hexagonal IrRh2Mg3Y3 in P-62m, #189 / r2SCAN / plasma frequency 3.21 eV / Fermi-surface rms average of vF 4.07 ×10⁵ m/s / resistivity–mean free path product (ρλ) 21.5 ×10⁻¹⁶ Ω m² / smallest principal plasma frequency 3.20 eV / Drude plasma energy (maximum over directions) 3.22 eV / product of bulk resistivity and mean free path (ρ0λ) along the optimal axis 21.0 ×10⁻¹⁶ Ω m²
tetragonal SnGaRhNiLa in P4/nmm, #129 / r2SCAN / plasma frequency 3.77 eV / Fermi-surface rms average of vF 3.63 ×10⁵ m/s / resistivity–mean free path product (ρλ) 13.4 ×10⁻¹⁶ Ω m² / smallest principal plasma frequency 2.95 eV / Drude plasma energy (maximum over directions) 4.12 eV / product of bulk resistivity and mean free path (ρ0λ) along the optimal axis 11.3 ×10⁻¹⁶ Ω m²
tetragonal Ir6MnMo in P4/mmm, #123 / r2SCAN / plasma frequency 5.25 eV / Fermi-surface rms average of vF 5.02 ×10⁵ m/s / resistivity–mean free path product (ρλ) 10.0 ×10⁻¹⁶ Ω m² / smallest principal plasma frequency 4.57 eV / Drude plasma energy (maximum over directions) 5.56 eV / product of bulk resistivity and mean free path (ρ0λ) along the optimal axis 9.07 ×10⁻¹⁶ Ω m²
La3Ge5 in Cmcm / r2SCAN / plasma frequency 2.79 eV / Fermi-surface rms average of vF 3.28 ×10⁵ m/s / resistivity–mean free path product (ρλ) 22.5 ×10⁻¹⁶ Ω m² / smallest principal plasma frequency 2.45 eV / Drude plasma energy (maximum over directions) 3.13 eV / product of bulk resistivity and mean free path (ρ0λ) along the optimal axis 18.2 ×10⁻¹⁶ Ω m²
orthorhombic Hf2ScSb in Cmcm, #63 / r2SCAN / plasma frequency 2.66 eV / Fermi-surface rms average of vF 2.89 ×10⁵ m/s / resistivity–mean free path product (ρλ) 21.3 ×10⁻¹⁶ Ω m² / smallest principal plasma frequency 2.10 eV / Drude plasma energy (maximum over directions) 3.17 eV / product of bulk resistivity and mean free path (ρ0λ) along the optimal axis 15.3 ×10⁻¹⁶ Ω m²
tetragonal Rh4MgLa2Si3 in P-4m2, #115 / r2SCAN / plasma frequency 3.58 eV / Fermi-surface rms average of vF 3.40 ×10⁵ m/s / resistivity–mean free path product (ρλ) 15.0 ×10⁻¹⁶ Ω m² / smallest principal plasma frequency 2.76 eV / Drude plasma energy (maximum over directions) 3.92 eV / product of bulk resistivity and mean free path (ρ0λ) along the optimal axis 12.6 ×10⁻¹⁶ Ω m²
Ag6NiCl12 in R-3 / r²SCAN+U+rVV10 / plasma frequency 0.92 eV / Fermi-surface rms average of vF 1.27 ×10⁵ m/s / resistivity–mean free path product (ρλ) 82.4 ×10⁻¹⁶ Ω m² / smallest principal plasma frequency 0.51 eV / Drude plasma energy (maximum over directions) 1.06 eV / product of bulk resistivity and mean free path (ρ0λ) along the optimal axis 64.7 ×10⁻¹⁶ Ω m²
hexagonal AgCuIrMg3Y3 in P-6, #174 / r2SCAN / plasma frequency 3.24 eV / Fermi-surface rms average of vF 3.08 ×10⁵ m/s / resistivity–mean free path product (ρλ) 16.8 ×10⁻¹⁶ Ω m² / smallest principal plasma frequency 2.56 eV / Drude plasma energy (maximum over directions) 4.29 eV / product of bulk resistivity and mean free path (ρ0λ) along the optimal axis 10.3 ×10⁻¹⁶ Ω m²
orthorhombic Rh7Y2P4 in Pmn21, #31 / r2SCAN / plasma frequency 2.16 eV / Fermi-surface rms average of vF 2.37 ×10⁵ m/s / resistivity–mean free path product (ρλ) 27.4 ×10⁻¹⁶ Ω m² / smallest principal plasma frequency 1.05 eV / Drude plasma energy (maximum over directions) 2.56 eV / product of bulk resistivity and mean free path (ρ0λ) along the optimal axis 18.0 ×10⁻¹⁶ Ω m²
orthorhombic AlIr2LaCa in Imm2, #44 / r2SCAN / plasma frequency 3.65 eV / Fermi-surface rms average of vF 4.45 ×10⁵ m/s / resistivity–mean free path product (ρλ) 17.9 ×10⁻¹⁶ Ω m² / smallest principal plasma frequency 2.49 eV / Drude plasma energy (maximum over directions) 5.06 eV / product of bulk resistivity and mean free path (ρ0λ) along the optimal axis 10.1 ×10⁻¹⁶ Ω m²
trigonal Ag3O in P-31m, #162 / r2SCAN / plasma frequency 1.76 eV / Fermi-surface rms average of vF 3.52 ×10⁵ m/s / resistivity–mean free path product (ρλ) 63.1 ×10⁻¹⁶ Ω m² / smallest principal plasma frequency 1.59 eV / Drude plasma energy (maximum over directions) 2.04 eV / product of bulk resistivity and mean free path (ρ0λ) along the optimal axis 52.0 ×10⁻¹⁶ Ω m²
GaNbS2 in P-6m2 / r2SCAN / plasma frequency 2.11 eV / Fermi-surface rms average of vF 5.41 ×10⁵ m/s / resistivity–mean free path product (ρλ) 60.1 ×10⁻¹⁶ Ω m²